Computed values

Crystal & Symmetry & Case & Method & Result \\
\hline
2H-Ge0.5Si0.5 & - & temperature: 300 & DFT-PBEsol & κL along the c axis at 300 K from the phonon BTE with PBEsol 81.95 W m⁻¹ K⁻¹ \\
BaMgCdAs2 & Cmme & - & HSE06+D3 & theoretical Eg^dir 0.93 eV; bandgap calculated with spin–orbit coupling (SOC) 0.57 eV; ρ 5.75 g/cm^3; formation energy with respect to competing phases 33 meV atom⁻¹ \\